Computed values

Crystal, Case, Theory, Remark, Result
dipolar dissociation (DD) channel e⁻ + BH₂(OH) → H⁻ + [BH(OH)]⁺ + e⁻ (gas phase), -, ωB97M-V//ωB97X-D3(BJ), not checked against measurements, "Eth (thermochemical, 0 K) 10.52 eV"
fluorine incorporated in place of oxygen in a low-density amorphous InGaZnO₄ network (mass density 5.53 g/cm³), "charge -1, as a fluoride ion, with two electrons trapped near it, with F bonded to Zn at 1.89 Å, In at 2.19 Å", r²SCAN, "a learned potential made the glass; the ion has left its site, so it's more like an interstitial near a neutral vacancy", highest harmonic frequency from a partial Hessian of the defect atoms only 414 1/cm; Bader charge of that F -0.77 e